## SnZn₅Pr₂ in Cmcm, no. 63
DFT-r2SCAN results
shear modulus: 48.0 GPa
Young's modulus: 119 GPa
Poisson ratio: 0.24
density: 7.22 g/cm³
hydrostatic bulk modulus: 75.1 GPa
universal anisotropy index: 0.20

## GdNaCl₄ in P1̄, no. 2
r2SCAN+rVV10 results
mean Bader charge (Na): 0.90 e
mean Bader charge (Gd): 2.11 e
mean Bader charge (Cl): -0.75 e

## Zn₂MgSb₂ in P3̄m1, no. 164
DFT-r2SCAN results
resistivity times mean free path along worst axis: 90.4 ×10⁻¹⁶ Ω m²

## TlSn2Br5 in I4/mcm
r2SCAN+rVV10 results
mean electron mass: 0.46 m_e

## Fe₂CdTlCl₈ in P1, no. 1
r2SCAN+U+rVV10 results
electron mass (at 7° from the normal to the ac plane): 7.4 m_e
electron mass (at 4° from a): 15 m_e

## LiBr₇ in P1̄, no. 2
r2SCAN+rVV10 results
mean Bader charge (Li): 0.91 e
mean Bader charge (Br): -0.13 e

## K3Na3CdBr8 in R-3m
r2SCAN+rVV10 results
mean Bader basin volume (K): 21.5 Å³
mean Bader basin volume (Na): 9.7 Å³
mean Bader basin volume (Cd): 17.4 Å³
mean Bader basin volume (Br): 42.4 Å³

## Fe₂WV₃ in Cmmm, no. 65
DFT-r2SCAN results
bulk modulus: 161 GPa